Calculated properties

CdSnSSe, 2D form; PBE; electron affinity (EA) 3.69 eV
BaLi2 [P6/mmm], on the lattice of BaAu2; r2SCAN; DOS within ~0.2 eV of EF 0.679 states/eV per atom; Fermi-surface average of vF 4.236 10⁵ m/s
Pb2O3 [#63]; PBE+D3; theoretical Eg (direct) 0.832 eV
TiHfO4 [#119], +1.5% biaxial strain in the (110) plane; RPBE; mean atomic volume 13.4 Å³/atom
Al3Cu3Ag2 [#12], at 4 GPa; r2SCAN; distance from copper to the furthest atom in its first coordination sphere 3.218 Å; relative volume variation -3.003 %
SrCaHf2O6 [P4/mmm]; PBE+U; theoretical Eg (direct) 3.780 eV
VGaC2 [#160], on the lattice of AlVC2; AM05; electron effective mass m* 0.56 m₀
CaF2-type NiSi2; PW91; DOS within ~0.2 eV of EF 0.302 states/eV per atom; Fermi-surface average of vF 6.915 10⁵ m/s
GaAuSe2 [#156], at 1 GPa; LDA (remark: doubtful); Fermi-surface average of vF 3.052 10⁵ m/s
Bi2NiAu [#164]; MACE-MPA-0 (machine-learned potential); lowest optical-branch frequency at the BZ center (negative for an imaginary mode) 71.28 1/cm
TiZrN2 [#123]; LDA; Debye temperature ΘD from the average sound velocity 788.1 K
Al3In3P5As [#25]; r2SCAN; electron effective mass m* 0.33 m₀